First-principles data

We ran MACE-MPA-0+D3(BJ) (machine-learned potential) on the (100) surface of Sr2GaTaO6 (I4/m) (5.5 Å film) and found that its E_surf is 1.22 J/m^2. We ran DFT-PBE on Li2Sb2Se3S (No. 6) and found that its density is 4.515 g cm⁻³, its average distance from each atom to its closest neighbor is 2.623 Å, its lattice parameter a is 5.776 Å, its unit-cell edge length b is 5.667 Å, its lattice constant c is 5.921 Å and its lattice angle β of the conventional cell is 92.74 °. When the (010) facet of zinc silicate (Zn2SiO4) (No. 55) (9.4 Å thick film) is calculated with PBE0, the ionisation energy is 6.97 eV. We ran HSEsol on NbVSn2O8 (No. 71) and found that its net spin moment is 0.17 Bohr magnetons per atom.